Computed values

α-Al<sub>2</sub>O<sub>3</sub> (R-3c), P<sub>Al</sub>, charge +1, spin 1/2, about C3 symmetry, nucleus: Al with 6 O at 1.83 to 1.97 Å, 3.67 Å from the atom with the most spin, mean of 3 alike
functional: DFT-HSE06
remark: this charge is never the stable one; the isotropic part lacks core polarization
isotropic ²⁷Al hyperfine coupling a: 5.37 MHz
axial ²⁷Al hyperfine coupling b (A∥ = a + 2b): 0.91 MHz

w-AlN, B<sub>Al</sub>-V<sub>Al</sub> pair, charge -2, spin 1/2, about C1 symmetry, nucleus: Al with 4 N at 1.88 to 1.90 Å, 4.65 Å from the atom with the most spin
functional: r²SCAN on HSE06 geometries
remark: the isotropic part lacks core polarization
isotropic ²⁷Al hyperfine coupling a: 4.72 MHz
axial ²⁷Al hyperfine coupling b (A∥ = a + 2b): 0.83 MHz